First-principles data

crystal; symmetry; method; calculated direct bandgap E_g,dir (G0W0 with SOC) [eV]; smallest vertical gap minus band gap by single-shot GW including spin-orbit effects [eV]
cesium potassium tin iodide CsKSnI6; I-4, no. 82; G0W0 from r2SCAN (with r2SCAN's spin-orbit coupling added); 1.80; 0.02
PbBrCl; Pnma, no. 62; G0W0 from r2SCAN (with r2SCAN's spin-orbit coupling added); 4.60; 0.20
KBi3O4F2; Cm, no. 8; G0W0 from r2SCAN (with r2SCAN's spin-orbit coupling added); 3.93; 0.37
Ba2GeSe4; P21/m; G0W0 from r2SCAN (with r2SCAN's spin-orbit coupling added); 2.89; 0.00
Rb2IBr; R-3m; G0W0 from r2SCAN (with r2SCAN's spin-orbit coupling added); 6.26; 0.00
PdBrCl; R-3, no. 148; G0W0 from r2SCAN (with r2SCAN's spin-orbit coupling added); 1.95; 0.10
CaGeI4; C2/m, no. 12; G0W0 from r2SCAN (with r2SCAN's spin-orbit coupling added); 3.58; 0.10
BaHI; P4/nmm; G0W0 from r2SCAN (with r2SCAN's spin-orbit coupling added); 4.49; 0.00
AcOI; P4/nmm, no. 129; G0W0 from r2SCAN (with r2SCAN's spin-orbit coupling added); 5.37; 0.00
alpha-PdCl2; -; G0W0 from r2SCAN (with r2SCAN's spin-orbit coupling added); 2.97; 0.43
Cs3TlF6; Fm-3m; G0W0 from r2SCAN (with r2SCAN's spin-orbit coupling added); 7.74; 0.62
sodium aluminum hydride Na3AlH6; P21/c, no. 14; G0W0 from r2SCAN; 5.75; 0.00
Hg3TiS2F6; P-3m1, no. 164; G0W0 from r2SCAN (with r2SCAN's spin-orbit coupling added); 5.07; 0.32
cesium zirconium oxide Cs2ZrO3; Cmcm, no. 63; G0W0 from r2SCAN (with r2SCAN's spin-orbit coupling added); 6.09; 0.00
Ca3GaAs3; Pnma; G0W0 from r2SCAN (with r2SCAN's spin-orbit coupling added); 1.26; 0.00
cesium hafnium fluoride Cs2HfF6; P-3m1, no. 164; G0W0 from r2SCAN (with r2SCAN's spin-orbit coupling added); 11.62; 0.00
BiCdO2I; P21/m, no. 11; G0W0 from r2SCAN (with r2SCAN's spin-orbit coupling added); 3.46; 0.19
potassium iridium sulfide KIrS2; R-3m, no. 166; G0W0 from r2SCAN (with r2SCAN's spin-orbit coupling added); 2.36; 0.13
CsBiF6; R-3; G0W0 from r2SCAN (with r2SCAN's spin-orbit coupling added); 7.65; 0.18
rubidium strontium chloride RbSr2Cl5; I4/mcm, no. 140; G0W0 from r2SCAN (with r2SCAN's spin-orbit coupling added); 8.45; 0.00
strontium mercury fluoride Sr2HgF6; Immm, no. 71; G0W0 from r2SCAN (with r2SCAN's spin-orbit coupling added); 6.23; 0.03
Sn2P2S6; R-3; G0W0 from r2SCAN (with r2SCAN's spin-orbit coupling added); 2.63; 0.27
TlWF7; R3; G0W0 from r2SCAN (with r2SCAN's spin-orbit coupling added); 7.02; 0.10
LaBiOSe2; P4/nmm, no. 129; G0W0 from r2SCAN (with r2SCAN's spin-orbit coupling added); 0.63; 0.00